* zinc-blende GaSb [F-43m], S on Sb's site, charge +1, atom: Sb with 4 Ga at 2.65 to 2.68 Å, 4.3 Å from the defect: PBEsol ΔSCF on r2SCAN geometries (remark: such values missed their lab check, which had only other elements; one k-point can split like atoms by about 0.3 eV) ΔE$_B$(Sb 3d) relative to the perfect crystal 0.20 eV
* gallium phosphide, Sb$_{Ga}$ defect, charge +2, atom: Sb with 4 P at 2.49 Å, part of the defect: PBEsol ΔSCF on r2SCAN geometries (remark: such values missed their lab check, which had only other elements; one k-point can split like atoms by about 0.3 eV; less sure, as charge may have moved towards the hole) Sb 3d binding energy minus that of antimony substituting for gallium in charge state 0 1.75 eV